tetragonal strontium niobium titanium oxide Sr2NbTiO6 [P4/mmm] by AM05+U → theoretical bandgap 0.0 eV
layered α-AlLiO2, (11-20) biaxial strain, ε = -0.5% by revPBE → theoretical bandgap 7.0 eV
Rb2PdC2 [P-3m1], +1.5% biaxial strain in the (0001) plane by PET-MAD-S 1.6+D3(BJ) (machine-learned potential) → E_strained − E_unstrained 2.161 meV per atom, direction-averaged in-plane stress σ_ip (positive for tension) 0.862 GPa
SiHfO4 [P4/nbm] by HSEsol → theoretical bandgap 5.8 eV; vs experiment: SiHfO4 (amorphous): band gap = 6.0 eV